Within time-dependent r2SCAN, Al3Li2O4N [#166] is found to have a position of the main maximum of −Im(1/ε) in TD-DFT of 24.9 eV.
Within time-dependent LDA, AlRe3Si3B2 [#38] is found to have a position of the main maximum of −Im(1/ε) in TD-DFT of 23.2 eV.
Within time-dependent LDA, CsEuCl3 [Pm-3m] is found to have a position of the main maximum of −Im(1/ε) in TD-DFT of 22.0 eV.
AlPS4 [#82] was studied in time-dependent LDA, where its position of the main maximum of −Im(1/ε) in TD-DFT equals 19.5 eV.
Rh3LaB2 [#191] was studied in time-dependent LDA, where its position of the main maximum of −Im(1/ε) in TD-DFT equals 28.9 eV.
Sr2Si5N8 [#31] was studied in time-dependent r2SCAN, where its position of the main maximum of −Im(1/ε) in TD-DFT equals 26.2 eV.
MgSeCl6 [#148] was studied in time-dependent LDA, where its position of the main maximum of −Im(1/ε) in TD-DFT equals 22.2 eV.
Within time-dependent LDA, CrHfB4 [#65] is found to have a position of the main maximum of −Im(1/ε) in TD-DFT of 23.9 eV.